Computed values

Within r2SCAN, As1 Pt1 U1 (P6_3/mmc) is found to have an energy given off in reacting with ice of 1.95 eV per molecule.

Within r2SCAN, Fe1 Mn2 Ni1 O6 (P1) is found to have an energy of formation of -1.8 eV per atom.

Within r2SCAN, Pt2Mo-type MoNi2 is found to have a net moment of 0.0 μB per atom.

CaYCo2O6 (Imm2) was studied in r2SCAN, where its computed least direct gap equals 0.36 eV.

Fe1 Ge1 Ta1 (Pnma) was studied in r2SCAN, where its shear modulus equals 86.7 GPa and its Young's modulus equals 225 GPa.

Mn2 Ta1 (Fd-3m) was studied in PBE, where its shear modulus equals 83 GPa and its Young's modulus equals 220 GPa.

Within PBEsol+DMFT at 600 K, paramagnetic, Ca1 Co3 Ni1 O8 (R-3m) (double counting: following, kelvin: 600) is found to have a gap of the paramagnet by DMFT of 0.0 eV, a paramagnet's largest lasting local moment along one axis by DMFT of 1.7 μB and a largest instantaneous local moment along one axis by DMFT of 1.79 μB.

Within r²SCAN+rVV10, Ag4 O4 Tl1 V1 (F-43m) is found to have a volume of 16 Å³ per atom.

Within r2SCAN, Ce2Pt3Ge5 (Ibam) is found to have an energy of formation of -0.9 eV per atom.

As2 Ba2 O2 Zn3 (I4/mmm) was studied in HSE06, where its computed band gap equals 1.1 eV.

Ge1 Li1 Lu1 O4 (Cmcm) was studied in r2SCAN, where its net moment equals 0.0 μB per atom.

K9(CN2)4(N3) (P-1) (start: HSE06) was studied in G₀W₀@HSE06, where its least direct gap by G0W0 from HSE06 equals 5.88 eV and its excess of the least direct gap over the band gap by G0W0 from HSE06 equals 0.10 eV.

chromium(III) nitride (P-3m1) was studied in r2SCAN, where its density equals 5.37 g/cm³, its energy above competing phases equals 320 meV/atom, its cohesive energy equals 4.68 eV/atom and its states at Fermi level equals 0.27 per eV per atom. In experiments on CrN (B1, Fm-3m), the density is 6.1 g/cm³ (X-ray density). In experiments on CrN (NaCl type, Fm-3m), the cohesive energy is 5.14 eV per atom.

Within r²SCAN+rVV10, CsTlCl3 (Fm-3m) is found to have an energy of formation of -1.6 eV per atom.

Within r²SCAN+U, cupric chromate (Cmcm) (element: Li) is found to have a mean binding energy of Li in the voids of 3.58 eV per atom, a mean voltage on filling with Li of 3.58 V, a swelling on filling with Li of 5.6 %, a Li atoms taken up per formula unit of 0.5 and an energy above rivals once filled with Li of 25 meV per atom.

Within PBE, Ba1 Cu1 Nd1 Se3 (Cmcm) (remark: 4f levels left out) is found to have a computed least direct gap of 1.18 eV.

Within r²SCAN+U, Br4 Co1 K2 (P2_1/m) is found to have a volume of 34 Å³ per atom.

P4S14 (P-1) was studied in r2SCAN, where its volume equals 31 Å³ per atom.

Within r²SCAN+rVV10, wurtzite cadmium monosulfide is found to have a shear modulus of 16 GPa and a Young's modulus of 44 GPa. When it is measured, the shear modulus is 15 GPa (hexagonal, 293 K, polycrystal average from single-crystal data) and the Young's modulus is 42 GPa (hexagonal, 293 K, polycrystal average from single-crystal data).

Within r²SCAN+U, Cl6 Cr1 W1 (R3) is found to have a density of 3.73 g/cm³ and an energy above competing phases of 1 meV/atom.

Within r²SCAN+D3, yttrium oxide bromide (Pmmn) is found to have a computed band gap of 4.9 eV.

Within r²SCAN+U+rVV10, Cl12 Fe3 Rb4 (I4/mmm) is found to have a volume of 26 Å³ per atom.

Within r2SCAN, Au3 Cs1 P6 (P2/m) is found to have a volume of 25 Å³ per atom.

Within r2SCAN, B2 Na1 O6 Ta1 (R-3) is found to have a bulk modulus of 66 GPa.